Computed values

With r2SCAN, we obtain for Hf6MoCo5 in Immm an enthalpy of formation of -0.37 eV atom⁻¹.
Calculations on Pb3Hg2Te5 in R-3m with PET-OMat-S (machine-learned potential) yield an enthalpy of formation of -0.23 eV atom⁻¹.
With PBEsol, we obtain for CoNiAl2 in Amm2 an enthalpy of formation of -0.38 eV atom⁻¹.
Calculations on MoW2Se4Te2 in P3m1 with rVV10 yield an enthalpy of formation of -0.33 eV atom⁻¹.
Calculations on InSbSe2 in R-3m with LDA yield an enthalpy of formation of -0.30 eV atom⁻¹.
With PBEsol, we obtain for MnFeCo6 in Cmmm (remark: doubtful) an enthalpy of formation of 0.05 eV atom⁻¹.
Calculations on AgPS in Pnma with TM (remark: doubtful: it includes the strain energy of another functional's geometry) yield an enthalpy of formation of -0.04 eV atom⁻¹.
Calculations on Ni3Ag in Pm-3m with OFR2 yield an enthalpy of formation of 0.24 eV atom⁻¹.
With r2SCAN, we obtain for Sc2AuAl4Ge2 in I4/mmm an enthalpy of formation of -0.47 eV atom⁻¹.
With r2SCAN, we obtain for PtNiCu2Al6 in P3m1 an enthalpy of formation of -0.56 eV atom⁻¹.
With MACE-MPA-0 (machine-learned potential), we obtain for K2CdCl4 in C2/m an enthalpy of formation of -1.69 eV atom⁻¹.
With r2SCAN, we obtain for FeAg8 in I4/mmm (remark: doubtful: it includes the strain energy of another functional's geometry) an enthalpy of formation of 0.16 eV atom⁻¹.